Simulation summary

Crystal & Space group & System & Method & Remark & Result & expt. \\
\hline
Ge$_{11}$Si$_3$ & P1 & Sb incorporated on the Ge sublattice (Sb$_\text{Ge}$) (site 6 of 11), site fraction 1/22 & DFT-r2SCAN & doubtful & substitution energy 1.0 eV & - \\
PtSnS$_2$Se$_2$ & C2/m & 2D sheet, 2-layer & DFT (LDA) & - & electron band mass 0.51 m₀ & - \\
HfTi3N2 & Amm2 & - & DFT-r2SCAN & - & cell volume per atom 13 Å³/atom & - \\
anti-PbCl2-type rubidium sulfide & - & (010) slab, d$_{slab}$ = 7.6 Å & DFT-PBEsol & - & calculated direct band gap 1.473 eV & - \\
rocksalt sodium iodide & - & - & DFT-HSE06 & - & calculated direct band gap 4.767 eV & band gap = 5.8 eV \\
LiPt2Sn & P63/mmc & (10-10) surface, 7.8 Å film & r2SCAN+SOC & - & work function 4.5 eV & - \\
SnZnPt$_6$ & P4/mmm & Al incorporated on the Zn sublattice (Al$_\text{Zn}$), site fraction 1/4 & DFT-PBE & - & substitution energy -1.5 eV & - \\
Sc$_2$Ge$_2$S$_5$ & P$\bar{3}$m1 & 2D sheet, layer count 1 & vdW-DF-cx & - & VBM depth below vacuum 6.0 eV & - \\